formula & case & functional & remark & Co 2p3/2 binding energy shift relative to the substrate peak [eV] \\
\hline
pristine cobalt (0001) substrate & surface Co atom (bonded to 9 Co, and to C of the adsorbate; 0.1 Å above the adsorbate-free surface's top heavy atom; one of 3 alike) beside reacted AlHMe2 (split into CH3Al (on Co), H (on Co) and CH3 (on Co)), surface concentration Γ = 1.19 nm⁻² & PBEsol ΔSCF on r²SCAN+rVV10 geometries & its lab check passed, but had no case like this; other products may be lower; about the mean of a spin-split line & -0.12 \\